DFT results

Compound, Symmetry, System, Functional, Remark, Hole conductivity effective mass (directional harmonic mean) [mₑ]
WMo2S6, -, "2D form, in-plane ε_xx = ε_yy = +1.2%", TPSS, -, 2.865
Sr2HfSnO6, C2/m, 4.5 GPa, DFT-PBE, doubtful, 2.117
orthorhombic GeSe, -, uniaxially strained by -1.5% along [001], r2SCAN+rVV10, doubtful, 0.369
PbHfO3, Amm2, "+2.4% (100) biaxial strain, out-of-plane dimension fixed", GLLB-SC, -, 0.754